| formula | symmetry | system | method | remark | result |
|---|---|---|---|---|---|
| Ta2W4Mo (010) surface | Cm, no. 8 | 4.5 Å thick layer | HSE06 | - | density of states within about 0.2 eV of the Fermi level 0.787 states/eV per atom |
| SrCuF4 | I4/mcm, no. 140 | V_F× defect, 24-atom host supercell | r²SCAN+rVV10 | - | net spin moment of the cell 3 μB; largest spin moment on one atom 0.760 μB |
| ordered CuGaS1.5Te0.5 | C2, no. 5 | Pb_Ga defect, 1 in every 8 substituted | r²SCAN+rVV10 | doubtful: it includes the strain energy of another functional's geometry | substitution energy 1.63 eV |
| PtAu | P4/nmm, no. 129 | Pt_Au× defect, platinum-rich, 36 atoms/cell | HSE06 | doubtful: it includes the strain energy of another functional's geometry | formation energy 0.21 eV |
| Ti2WSi2 | P4/mbm, no. 127 | - | PET-MAD-S 1.6 (machine-learned potential) | - | formation energy -0.70 eV/atom |
| L12 Ni3Ge | - | Mo_Ge defect, Mo doping level: 11.1% | HSE06 | - | density of states within about 0.4 eV of the Fermi level 0.292 states/eV per atom |
| Sr4Sn2Bi5 | P2/m, no. 10 | - | PBEsol | - | lowest optical phonon at the zone centre (negative if imaginary) 34.57 cm⁻¹ |
| La7YCo3 | P3, no. 143 | Y_La× defect (site 3 of 3), 33-atom host supercell | r2SCAN | - | density of states within about 0.4 eV of the Fermi level 1.018 states/eV per atom |
| Zr5TaSb2 | C2/c, no. 15 | Sb_Ta× defect, 32-atom host supercell | HLE17 | - | density of states within about 0.4 eV of the Fermi level 0.953 states/eV per atom |
| LiSrP | P-6m2 | (11-20) surface, 6.4 Å film | HISS | - | calculated smallest direct gap 0.835 eV |
| RuCo3Cu | R3m | - | PET-OMat-S (machine-learned potential) | - | formation energy 0.15 eV/atom |
| La2Pd6Zn | P-3m1, no. 164 | - | PET-OMAD-S (machine-learned potential) | - | formation energy -0.69 eV/atom |
| Rb2PtH4 | P42/mnm, no. 136 | V_Pt× defect, 56-atom supercell, referenced to the pure elements | PBEsol | - | formation energy 2.82 eV |
| Mg2HfGeO6 | R3, no. 146 | - | r²SCAN0 | - | calculated band gap 7.12 eV |
| BaGeOsO6 (11-20) surface | P312, no. 149 | 10.3 Å thick layer | HSE06 | - | calculated band gap 1.97 eV |
| ordered Sc2S0.5Te2.5 | P-1, no. 2 | As_Te defect (site 1 of 3), 1 in every 15 substituted | OFR2 | doubtful: it includes the strain energy of another functional's geometry | substitution energy 0.75 eV |
| Mg3HfAu4 | P4/mmm | Ag substituting for Mg (site 1 of 2), 1 in 12 | PBEsol | - | density of states within about 0.4 eV of the Fermi level 0.452 states/eV per atom |
| Na3NbSe4 | I-43m | (001) surface, 7.4 Å film | PET-OMAD-S (machine-learned potential) | - | surface energy 0.20 J/m2 |
| CaY2Te3 | P-3m1, no. 164 | Y_i× defect, 24-atom host supercell | LAK | - | density of states within about 0.4 eV of the Fermi level 0.473 states/eV per atom |
| Ca2CdAs2 (010) surface | Cmc21, no. 36 | 16.2 Å thick layer | GAM | - | ionization energy 3.24 eV |
| GaAl5N6 | Amm2 | neutral Ga vacancy, 48-atom cell, from the pure elements | LDA | doubtful: it includes the strain energy of another functional's geometry | formation energy 5.96 eV |
| Hf5Te4 | I4/m, no. 87 | W_Hf defect (13-fold site), 1 in every 15 substituted | optPBE-vdW | - | density of states within about 0.4 eV of the Fermi level 0.532 states/eV per atom |
| Ta6OsRu | C2/m | - | HSE06 | - | density of states within about 0.4 eV of the Fermi level 0.436 states/eV per atom |
| Hf5TiC6 | P4/mmm, no. 123 | V_Hf× defect (site 3 of 3), 48-atom host supercell | r2SCAN | - | mean outward shift of the defect site's first shell of neighbours 0.071 Å; largest shift of a host atom 0.087 Å |